First-principles data

formula, case, method, remark, result
gaseous chlorodimethylindium (InMe2Cl), "C atom (bonded to 3 H and In; one of 2 alike), isolated gas-phase molecule", PBEsol ΔSCF on r²SCAN+rVV10 geometries, "its lab check passed, but lacked some of these elements", "E_B(C 1s) (E_vac = 0, calibrated to one experimental line) 290.19 eV; C 1s CLS relative to C coordinated to 4 H in an isolated CH4 molecule -0.65 eV"
OH-terminated amorphous SiO2 (4.1 OH nm⁻²), "C atom (in a molecule with no bond to the surface; bonded to 3 H and N; one of 3 alike) of intact adsorbed NMe3, at a coverage of 0.69/nm²", PBEsol ΔSCF on r²SCAN+rVV10 geometries, "its lab check passed, but had no case like this; one small patch, and a learned potential made the glass; the surface is metastable, as it has a lower form; at best metastable, as a reacted form is lower", BE(C 1s) relative to E_vac of the surface prior to adsorption (single-line experimental calibration) 291.81 eV
OH-terminated amorphous Al2O3 (7.2 OH nm⁻²), "C atom (in C3H7Cl2Si; bonded to 2 H, C and Si) of reacted Si(nPr)Cl3 (split into C3H7Cl2Si (on O) and Cl (with no bond to the surface)), at a coverage of 0.90/nm²", HSE06 ΔSCF on r²SCAN+rVV10 geometries, "its lab check passed, but had no case like this; one small patch, and a learned potential made the glass; the surface is metastable, as it has a lower form; other products may be lower", BE(C 1s) relative to E_vac of the surface prior to adsorption (single-line experimental calibration) 289.69 eV
OH-terminated amorphous HfO2 (6.7 OH nm⁻²), "C atom (bonded to 3 H and C) of intact adsorbed EtOH, at a coverage of 0.84/nm²", PBEsol ΔSCF on r²SCAN+rVV10 geometries, "its lab check passed, but had no case like this; one small patch, and a learned potential made the glass", BE(C 1s) relative to E_vac of the surface prior to adsorption (single-line experimental calibration) 289.64 eV
bare amorphous InGaZnO4, "C atom (in CH3; bonded to 3 H, and to 2 Zn of the surface) of the adsorbed product of the step AlMe2* → AlMe* + Me* (earlier: AlMe3 monomer dissociates at its bond to Me), coverage 0.86 per nm²", HSE06 ΔSCF on r²SCAN+rVV10 geometries, "its lab check passed, but had no case like this; one small patch, and a learned potential made the glass; the product may have lower forms", BE(C 1s) relative to E_vac of the surface prior to adsorption (single-line experimental calibration) 290.06 eV
Ir(111) surface with a 1/4 ML (2×2) oxygen overlayer in fcc hollow sites, "C atom (bonded to 2 O and C, and to O of the surface) of intact adsorbed CF3COOH, at a coverage of 0.98/nm²", r²SCAN ΔSCF on r²SCAN+rVV10 geometries, "its lab check passed, but had no case like this; at best metastable, as a reacted form is lower; a bond of the surface opens", "C 1s core-level binding energy (CLBE, Fermi-level reference, aligned to one measured peak) 287.80 eV"
bare C54-TiSi2(001), "C atom (bonded to 3 H and N; one of 6 alike) of intact adsorbed HfCp(NMe2)3, coverage 0.64 per nm²", r²SCAN ΔSCF on r²SCAN+rVV10 geometries, "its lab check passed, but had no case like this; the thin slab distorts; the surface is metastable, as it has a lower form; partly dissociated, with a bond stretched by over 18%; the hole is probably overscreened in this small cell; a charge-transfer final state, so the main line may lie higher", "C 1s core-level binding energy (CLBE, Fermi-level reference, aligned to one measured peak) 286.02 eV"
clean NiAl(110), "C atom (in C5O5W; bonded to O and W, and to Ni of the surface) of reacted W(CO)6 (split into C5O5W (on Al and Ni) and CO (on Ni)), at a coverage of 1.08/nm²", PBEsol ΔSCF on r²SCAN+rVV10 geometries, "its lab check passed, but had no case like this; other products may be lower", "C 1s core-level binding energy (CLBE, Fermi-level reference, aligned to one measured peak) 285.63 eV"
adsorbate-free Ru(0001), "C atom (bonded to 2 H, O and C) of intact adsorbed BuOH, at a coverage of 0.99/nm²", RPBE ΔSCF on r²SCAN+rVV10 geometries, "its lab check passed, but had no case like this", "C 1s core-level binding energy (CLBE, Fermi-level reference, aligned to one measured peak) 286.32 eV"
"β-Si3N4(0001) (6.0 NH2/nm², 6.0 NH/nm²)", "C atom (in C2H7GaN; bonded to 2 H, C and Ga) of the adsorbed product of the step N-GaEt2* + NH3 → N-GaEt(NH2)* + C2H6 (earlier: GaEt3 binds at N-H and loses Et as C2H6), at a coverage of 0.67/nm²", r²SCAN ΔSCF on r²SCAN+rVV10 geometries, "its lab check passed, but had no case like this; the product may have lower forms", BE(C 1s) relative to E_vac of the surface prior to adsorption (single-line experimental calibration) 287.95 eV
bare Mo(110), "C atom (in C12H11Mo; bonded to 2 C, and to 3 Mo of the surface) of reacted Mo(C6H6)2 (split into C12H11Mo (on Mo) and H (on Mo)), coverage 0.89 per nm²", RPBE ΔSCF on r²SCAN+rVV10 geometries, "its lab check passed, but had no case like this; other products may be lower", "C 1s core-level binding energy (CLBE, Fermi-level reference, aligned to one measured peak) 283.60 eV"
"bare CoSi2(111), ending in a Si-Co-Si trilayer", "C atom (in CH3; bonded to 3 H, and to Si of the surface) of reacted AlMe2Cl (split into CH3AlCl (on Co and Si) and CH3 (on Si)), coverage 0.91 per nm²", PBEsol ΔSCF on r²SCAN+rVV10 geometries, "its lab check passed, but had no case like this; other products may be lower", "C 1s core-level binding energy (CLBE, Fermi-level reference, aligned to one measured peak) 283.33 eV"